Computed values

2D Ga<sub>2</sub>S<sub>3</sub> monolayer of the α-In<sub>2</sub>Se<sub>3</sub> structure type, under +2% biaxial strain, relaxed from a polar initial structure, fourfold-coordinated metal at the bottom and sixfold-coordinated metal on top; r²SCAN (remark: not checked against measurements); lattice constant 3.680 Å; thickness d (outermost atomic plane to outermost atomic plane) 5.83 Å; height of the middle anion above the metals' mean 0.331 Å; 2D polarization P<sub>z</sub> (+z upward, normal to the layers) -13.36 pC/m; out-of-plane electrostatic potential difference Δφ, vacuum above minus below -1.509 V; mean in-plane 2D stress (positive if tensile) 2.90 N/m
Σ5 (310)[001] symmetric tilt grain boundary in fcc Ag, pulled along its normal at 0 K with the lateral lattice held, 40-site bicrystal 4.1 Å across at its narrowest with boundaries 13 Å apart, 450 eV cutoff, strain counted from the clean bicrystal's length; r²SCAN (remark: not fully relaxed); largest void radius at 15% strain (measured to the nearest nucleus) 3.1 Å; largest lateral slip between neighbouring atoms (at 15% strain) 1.8 Å